Computed values

[rev-vdW-DF2] the reaction Al(hfac)Cl2* → Al(hfac)Cl* + Cl* on Al/Cu-terminated θ-CuAl2(101), hfac: hexafluoroacetylacetonate (remark: an earlier saddle may be higher): length of the breaking Al-Cl bond in the transition state = 3.63 Å, rigid-slab imaginary frequency at the first-order saddle point, given as a positive number = 22 cm-1, net QTAIM charge on the adsorbate in the transition state = -1.61 e, zero-point energy correction to the forward activation energy = -0.02 eV
[HSE06 on r2SCAN geometries] amorphous In-Zn mixed oxide with a molar In-to-Zn ratio of 2:1, O atom (bonded to 1 In and 3 Zn; 3.26 Å from the defect) at an O vacancy with one H 3.7 Å away (charge -1; as H on metal; the missing O was bonded to 1 In and 2 Zn; the metals nearest to the vacant site are Zn at 1.7 Å, In at 1.8 Å, Zn at 1.8 Å, Zn at 3.0 Å and In at 3.4 Å) (remark: such values missed their lab check; a learned potential made the glass; it may ionize in a larger cell; metals trap two of the electrons, and in HSE06 such forms are almost never as stable as charge +1): oxygen-17 quadrupolar coupling C_Q = -2.95 MHz